DFT results

Compound, Space group, Case, Functional, Remark, Average electron effective mass [m0]
Ge2N2O, Cmc21, -, WC, -, 0.32
lead iodide (PbI2), Cmce, "isolated sheet, 2-layer stack", rSCAN, -, 0.27
ordered MoS0.5Se1.5, Cm, "isolated sheet, 3-layer stack", optB88-vdW, -, 0.60
NaLaHfZrO6, I-4, -, GGA-PBE, -, 1.30
Mg3ZnSi2O8, P-3m1, -, vdW-DF, -, 0.39
Sc2YAlSi4O14, C2, -, r²SCAN, doubtful, 6.22
Sc5InN6, Cmmm, -, GGA-PBE, -, 0.28
BiSbTe3, P2/m, "isolated sheet, 2-layer stack", optB88-vdW, -, 0.09
Sr4ZrSn3O12, P4/m, -, DFT-LDA, -, 0.40
InGaAl6B4As12, P1, -, RPBE, -, 0.12
Sc2InGaO6, R3, -, GGA-PBE, -, 0.42
kieserite-type MgH2SeO5, -, -, GGA-PBE, -, 0.57
ordered Sn0.5Ge0.5S, Pmc21, -, GGA-PBEsol, -, 0.31
Sn3S2Se4, R3, "isolated sheet, 2-layer stack", PBE+D3(BJ), -, 0.32
Ga3SeS2, C2/m, -, vdW-DF-cx, -, 0.16
Ba4Zr2HfPbO12, I4/mmm, -, GGA-PBE, doubtful, 0.48
Sb6SSe4Te4, Cm, "isolated sheet, 2-layer stack", rVV10, -, 0.10
Mg2ZnCd2O5, Cm, -, DFT-LDA, -, 0.17
ordered Sc0.6In0.4N, I4/mmm, -, GGA-PBEsol, -, 0.28
InGa5P3SbAs2, Pm, -, PBE+SOC, -, 0.06
Sr4Al6O13, I-43m, -, GGA-PBEsol, -, 0.45
zirconium nitride chloride (ZrNCl), R-3m, -, PBE+D3(BJ), -, 0.86
Ge4SnSiN8, Pm, -, r²SCAN, -, 0.27
GaB3P4, P-43m, -, DFT-LDA, -, 0.24
tungsten disulfide (WS2), P63/mmc, "isolated sheet, thickness 1 layer", GLLB-SC, -, 0.31
Ba2ZrTiO6, Fm-3m, -, r²SCAN, -, 0.66
Hf2ZrPtS8, P-1, -, DFT-LDA, doubtful: the gap is so narrow that the bands may be inverted, 0.53
SnSi2GeO8, Pm, -, revTPSS, -, 0.30
Nb2Se3SBr4, Cm, -, PBE+D3(BJ), doubtful, 1.06
ZnHfO3, R3c, -, r²SCAN, -, 0.41
Al7GaTe3Se3S2, Pm, -, r2SCAN+D3(BJ), -, 0.58
SnGeSi4O12, C2, -, DFT-LDA, -, 0.91